First-principles data

At the DFT (r2SCAN) level, Ba₃TaNbO₇ (space group I4mm) shows a calculated E_g of 0.00 eV.

According to G0W0 from r2SCAN, before the exciton, BN (space group F-43m) has a calculated G₀W₀ quasiparticle gap (excitonic effects neglected) of 6.62 eV.

According to DFT (r2SCAN), the point defect V_{O}[0] in Sr₄Nb₅O₁₅ (space group C2/c) (O-rich limit) has an E_form of 6.58 eV.

At the hybrid DFT (HSE06) level, Li₂Ti₃O₇ (space group P2₁/m) shows a calculated minimum direct band gap of 4.85 eV.

At the r2SCANh level, Ca₇CrSi₈Te₈O₄₈ (space group C2) (remark: the magnetic order is undecided) shows a net spin moment of 0.06 μB per atom.

According to r2SCAN+U, Mn₂FeReO₆ (space group P2₁/c) has a calculated E_g of 0.12 eV.

According to vdW-DF-cx, IrTe₂ (space group P3̄m1) has an energy of exfoliation of 52.7 meV Å⁻².

At the r2SCAN+U level, Y₇InCr₈Te₈O₄₈(11̄01) (space group P1̄) (remark: may be polar) shows a surface energy σ of 1.34 J m⁻².

At the DFT (r2SCAN) level, Hf₂AlB (space group P6₃/mmc) shows a net spin moment of 0.00 μB per atom.

At the RPBE level, ZrAl₈C₇(0001) (space group R3̄m) shows a RPBE-calculated hydrogen adsorption energy ΔE_H* of -0.19 eV.

According to r2SCAN+U, PbNi₈Co₃(PO₄)₈ (space group P1) has a ΔH_f of -1.99 eV per atom.

According to DFT (r2SCAN), Mg₁₅MoSi₁₆O₄₈ (space group Cm) has a bulk modulus K of 219 GPa.

At the derived from HSE06, and from the study of doping limits (r2SCAN, against HSE06's band edges) level, chalcopyrite CuAlSe₂ (space group I4̄2d) shows a separation of the n-type and p-type Fermi-level pinning energies of 1.43 eV.

At the r2SCAN+rVV10 level, BiInSe₃ (space group R3m) shows an energy of exfoliation of 18.7 meV Å⁻².

According to DFT (r2SCAN), MgNb₂Ru₃(101̄0) (space group P3̄m1) has a surface energy σ of 2.58 J m⁻².

At the r2SCAN0 level, Ba₇Sr₈LaO₁₆ (space group R3̄m) shows a ΔH_f of -2.84 eV per atom.